DFT results

Task: estimate the r2SCAN+rVV10 result for Y₃ZrSb₅ (P6₃/mcm, no. 193).
Answer: mean Bader atomic volume of yttrium 16.6 Å³, mean Bader atomic volume of zirconium 15.8 Å³ and mean Bader atomic volume of antimony 33.4 Å³

Q: What does r²SCAN give for Ti3NbAl2C2 (P3m1)?
A: The C 2p orbital occupancy per atom is 3.3 and the occupied C 2p band center relative to the Fermi level is -3.60 eV.

Task: estimate the r²SCAN result for VMnB₄ (I-4m2, no. 119).
Answer: bulk resistivity times mean free path along the axis where the product is largest 28.4 ×10⁻¹⁶ Ω m²

Q: What does r²SCAN give for TaCoRuGa (F-43m, no. 216)?
A: The elastic modulus c11 is 305 GPa, the elastic modulus c12 is 193 GPa and the elastic modulus c44 is 124 GPa.

Task: estimate the r²SCAN result for Ti₅Nb₂Au (I4/mmm, no. 139).
Answer: Fermi-level density of states 1.11 per eV per atom

Q: What does r²SCAN give for CoPd₂ (Immm, no. 71)?
A: The unscreened Drude plasma energy is 6.38 eV, the lowest bare plasma energy over all polarisations is 5.63 eV, the negative of the ratio of the real to the imaginary part of the permittivity at 633 nm is 0.47, the solar absorptance at zero transmittance is 31 %, the T_vis of a 10 nm film is 17 % and the hyperbolic window width is 0.00 eV.

Task: estimate the r²SCAN result for Ta₂O₃(TeO₃)₂ (P2₁/c, no. 14).
Answer: electron effective mass m* 2.50 m_e

Q: What does r²SCAN give for ZrNbGa₆ (P4/mmm, no. 123)?
A: The intraband plasma frequency is 3.39 eV, the root mean square (RMS) electron velocity on the Fermi surface is 6.55 ×10⁵ m/s, the bulk resistivity × electron mean free path is 28.9 ×10⁻¹⁶ Ω m², the minimum unscreened plasma frequency is 3.08 eV, the largest principal plasma frequency is 3.54 eV and the resistivity scaling figure of merit ρλ for the best axis is 26.5 ×10⁻¹⁶ Ω m².

Task: estimate the r2SCAN+rVV10 result for C₇H₁₀N₂O₂ (P-1, no. 2).
Answer: elastic modulus c44 14.7 GPa, elastic modulus c55 7.6 GPa, elastic modulus c66 5.5 GPa, elastic modulus c14 -0.8 GPa, elastic modulus c15 -0.1 GPa and elastic modulus c16 -0.4 GPa

Q: What does r2SCAN+U give for MgFe₁₁O₁₈ (P1, no. 1)?
A: The Nv at 300 K is 2.1e+20 cm^-3, the energy offset ΔE to the next same-spin valence band is 0.00 eV and the depth of the opposite-spin valence-band top below the VBM is 0.13 eV.

Task: estimate the r²SCAN result for Cs4UO5 (I4/m).
Answer: energy separation ΔE to the next valence band 0.00 eV

Task: estimate the r²SCAN result for FePd₃ (Imm2, no. 44).
Answer: ε2^inter(0.5 eV) 69, ε2^inter(0.75 eV) 43, ε2^inter(1 eV) 38, ε2^inter(1.25 eV) 33, ε2^inter(1.5 eV) 32 and ε2^inter(2 eV) 24

Task: estimate the r²SCAN result for K₃Li₂F₇ (P2/m, no. 10).
Answer: average K Bader charge 0.89 e, average Li Bader charge 0.91 e and average F Bader charge -0.64 e

Task: estimate the r²SCAN result for Ba₂Gd(CO₃)₂F₃ (Pbcn, no. 60).
Answer: calculated bandgap energy 4.81 eV

Task: estimate the r²SCAN result for K₂S₃O₆ (Pnma, no. 62).
Answer: B0 19 GPa

Q: What does r²SCAN give for Gd₃Mg₃HgIn₂ (P-62m, no. 189)?
A: The size of the spin moment per gadolinium atom with spin-orbit interaction included is 7.17 μB.

Task: estimate the r2SCAN+rVV10 result for B₆N₆H₁₀ (C2/c, no. 15).
Answer: effective hole mass along a direction tilted 5° from the normal to the b–c plane 2.0 m_e and m* of holes at 5° from the c-axis 8.5 m_e

Q: What does r2SCAN+U shifted to the HSE06 gap give for CuHgMn2O6 (C2/m)?
A: The n(0) is 2.21, the high-frequency dielectric constant ε∞ is 4.90, the index of refraction n for 589 nm light is 2.34, the optical birefringence (λ → ∞) is 0.246, the 589 nm birefringence is 0.287 and the direct-transition absorption onset at α = 1 × 10⁴ cm⁻¹ is 3.08 eV.

Q: What does r²SCAN give for cubic perovskite KCdF₃?
A: The mean Bader atomic volume of potassium is 21.4 Å³, the mean Bader atomic volume of cadmium is 13.6 Å³ and the mean Bader atomic volume of fluorine is 16.5 Å³.

Task: estimate the r2SCAN+rVV10 result for Zr₂PI₂ (P-3m1, no. 164).
Answer: minimum zirconium–phosphorus bond distance d_min 2.58 Å and minimum zirconium–iodine bond distance d_min 3.04 Å

Task: estimate the r²SCAN result for ZrTiFe4 (P-3m1).
Answer: Fermi-level density of states 0.54 per eV per atom

Task: estimate the HSE06 result for VPO₄ (Pnma, no. 62).
Answer: calculated bandgap energy 3.08 eV

Task: estimate the r2SCAN+U result for ZnV₂O(PO₄)₂ (Pnma, no. 62).
Answer: dE_g/dP -8.6 meV/GPa, calculated change in band gap per unit volumetric strain 0.49 eV, calculated dE_g^dir/d ln V 0.46 eV, d ln μ/d ln V of the magnetic moment μ 0.01 and bulk modulus B 57.5 GPa

Task: estimate the r²SCAN result for Sc₂AgSn (P4/mmm, no. 123).
Answer: absorption cross section per particle volume (C_abs/V) for a small sphere immersed in water, 400 to 700 nm 17 μm²/μm³ and absorption cross section per particle volume (C_abs/V) for a small sphere immersed in water, 700 to 1350 nm 8.2 μm²/μm³